First-principles data

Pt3S8Sn (P2/m, no. 10), ultrathin sheet, 2 layers | r2SCAN+D3(BJ) | VBM depth below vacuum: 6.27 eV
Al3Cu (P-3m1, no. 164), Si_Al defect (site 3 of 7), 8.33% Si | r²SCAN | D(E) averaged from about 0.4 eV below to about 0.4 eV above E_F: 0.352 states/eV per atom
Co3PdNi2 (P4/mmm), (101) surface, 4.9 Å film | r²SCAN | D(E) averaged from about 0.2 eV below to about 0.2 eV above E_F: 0.811 states/eV per atom | electron spin polarization in an energy window around E_F: -64.91 % | maximum spin magnetic moment on a single atom: 2.050 Bohr magnetons
Ca2MgPd4Sb3 (P-4m2, no. 115) | r²SCAN | a: 4.418 angstrom | c lattice constant: 11.16 angstrom
CdFO2Sb (P21/m, no. 11), ultrathin sheet, 2 layers | rVV10 | computed band gap: 2.13 eV
HfS2SnTe2 (Cm, no. 8) | HSE | D(E) averaged from about 0.4 eV below to about 0.4 eV above E_F: 0.201 states/eV per atom
C2TaV (P3, no. 143), C_i^{×} defect, 36-atom cell | r²SCAN | D(E) averaged from about 0.4 eV below to about 0.4 eV above E_F: 0.420 states/eV per atom
(100) Fe2Pd8Sb surface (C2/m, no. 12), 6.7 Å film | r²SCAN | E_surf: 1.87 J/m^2